Simulation summary

DFT (r2SCAN) predicts that Ba4C4F2MgN8 in P21/c has a single-crystal elastic constant C46 of -4.8 GPa.
DFT (r2SCAN) predicts that CaHO4P in P1 has a single-crystal elastic constant C44 of 37.5 GPa, a single-crystal elastic constant C55 of 28.5 GPa, a single-crystal elastic constant C66 of 46.8 GPa, a single-crystal elastic constant C14 of -0.3 GPa, a single-crystal elastic constant C15 of -1.5 GPa and a single-crystal elastic constant C16 of -4.4 GPa.
r²SCAN+U predicts that NiO6SbZn2 in P21/m has a single-crystal elastic constant C11 of 325 GPa, a single-crystal elastic constant C12 of 125 GPa, a single-crystal elastic constant C13 of 120 GPa, a single-crystal elastic constant C22 of 296 GPa, a single-crystal elastic constant C23 of 107 GPa and a single-crystal elastic constant C33 of 276 GPa.
DFT (r2SCAN) gives CFN2Y in Cmcm a single-crystal elastic constant C44 of 65.1 GPa, a single-crystal elastic constant C55 of 68.4 GPa and a single-crystal elastic constant C66 of 46.4 GPa.